1. Au2 Sc1 Si1(001) surface (space group Cmcm, #63), d$_{slab}$ = 10.4 Å: PET-MAD-S 1.6 (machine-learned potential) surface energy 1.62 J/m²
2. Ag2 Se8 Sn3(110) surface (space group C2/m, #12), d$_{slab}$ = 13.0 Å: PBEsol surface energy 0.13 J/m²
3. C4 Hf5 N1(001) surface (space group I4/m, #87), d$_{slab}$ = 9.2 Å: HSE03 (remark: doubtful: it includes the strain energy of another functional's geometry) surface energy 1.80 J/m²
4. Ni8 V1(101) surface (space group I4/mmm, #139), d$_{slab}$ = 9.4 Å: MEAM (force field) surface energy 2.15 J/m²
5. Mo1 Nb10(001) surface (space group C2/m, #12), d$_{slab}$ = 18.5 Å: HSE06 (remark: doubtful: it includes the strain energy of another functional's geometry) surface energy 2.55 J/m²
6. RuRh2Pt (space group I4/mmm), (100) surface, 9.5 Å film: PBEsol surface energy 2.90 J/m²
7. zirconium germanate(010) surface (space group P2$_1$/c, #14), d$_{slab}$ = 9.3 Å: PBEsol surface energy 1.05 J/m²
8. Zr4C2TeSe (space group P-6m2), (11-20) surface, 5.2 Å film: HSE06 (remark: doubtful: it includes the strain energy of another functional's geometry) surface energy 1.87 J/m²
9. Br1 N1 Zn2(100) surface (space group Pna2$_1$, #33), d$_{slab}$ = 6.2 Å: r2SCAN surface energy 0.51 J/m²
10. CdGeTeO6 (space group P312), (11-20) surface, 5.1 Å film: r2SCAN surface energy 1.34 J/m²
11. Sn2 Ta1(100) surface (space group Fddd, #70), d$_{slab}$ = 7.0 Å: PET-MAD-S 1.6 (machine-learned potential) surface energy 1.43 J/m²
12. As1 Ca2 Mg1 P1(110) surface (space group Cmc2$_1$, #36), d$_{slab}$ = 12.2 Å: PBEsol surface energy 1.12 J/m²
13. Nb4 Rh1(0001) surface (space group R$\bar{3}$m, #166), d$_{slab}$ = 13.8 Å: HSE06 (remark: doubtful: it includes the strain energy of another functional's geometry) surface energy 3.39 J/m²
14. Cl6 In1 Rb1 Sn1(11$\bar{2}$0) surface (space group P312, #149), d$_{slab}$ = 14.1 Å: r2SCAN+D3(BJ)+SOC (remark: doubtful: it includes the strain energy of another functional's geometry) surface energy 0.13 J/m²
15. RuPd2NiGe2 (space group P42/nmc), (001) surface, 19.1 Å film: LDA (remark: doubtful: it includes the strain energy of another functional's geometry) surface energy 1.52 J/m²
16. Pt1 Sr1 Zn1(10$\bar{1}$0) surface (space group P$\bar{6}$2m, #189), d$_{slab}$ = 6.3 Å: PBEsol surface energy 0.92 J/m²
17. Al1 C2 Nb1(11$\bar{2}$0) surface (space group R$\bar{3}$m, #166), d$_{slab}$ = 7.8 Å: PBEsol surface energy 3.00 J/m²
18. Cr1 O4 Sn1(100) surface (space group I$\bar{4}$m2, #119), d$_{slab}$ = 3.8 Å: BEEF-vdW (remark: doubtful: it includes the strain energy of another functional's geometry) surface energy 0.63 J/m²
19. Co1 Mn1 Si1 V1(110) surface (space group F$\bar{4}$3m, #216), d$_{slab}$ = 7.9 Å: optPBE-vdW (remark: doubtful: it includes the strain energy of another functional's geometry) surface energy 2.27 J/m²
20. AuAlS2 (space group P42/m), (101) surface, 12.5 Å film: MACE-MPA-0 (machine-learned potential) surface energy 0.32 J/m²
21. tetragonal Na3SbS4 (space group P-421c), (100) surface, 10.6 Å film: r2SCAN+D3(BJ)-ATM surface energy 0.38 J/m²
22. AgAu3Sn (space group C2/c), (110) surface, 9.1 Å film: LDA (remark: doubtful: it includes the strain energy of another functional's geometry) surface energy 0.93 J/m²
23. S1 Si1 Y2(101) surface (space group I4$_1$/amd, #141), d$_{slab}$ = 10.1 Å: SevenNet-0 (machine-learned potential) surface energy 1.14 J/m²
24. Co1 Ru1 Sc4(100) surface (space group I422, #97), d$_{slab}$ = 12.5 Å: MACE-MPA-0 (machine-learned potential) surface energy 1.11 J/m²